First-principles data

According to GFN1-xTB (tight binding), Co2NiRuSi8 (space group R3m) (-2% uniaxial strain along [0001]) has a cell volume per atom of 15 Å3/atom.

According to PBE, cubic perovskite LiO3Ta (remark: without LO-TO splitting) has a maximum zone-center phonon frequency (no LO-TO splitting) of 589 cm⁻¹.

At the PBE+U level, Ba4Co3F14 (space group P-62m) shows a magnetic moment per atom of 0.1 μB/atom.

According to PBEsol, RuBiFe2O6 (space group R3) (remark: not the ground state) has a cell volume per atom of 11 Å3/atom.

At the AM05 level, Fe9CoPd2 (space group P4/mmm) shows a magnetic moment per atom of 2.2 μB/atom.

At the PBE level, CoCrFeSi (space group F-43m) (at 5 GPa) shows a cell volume per atom of 11 Å3/atom.

According to LDA, B1 HLi has a computed VBM–CBM gap of 2.6 eV.

At the HSE06 level, GePbSi14 (space group P-42m) (+1.6% uniaxial strain along [001], other dimensions held) shows a computed minimum direct energy gap of 0.582 eV.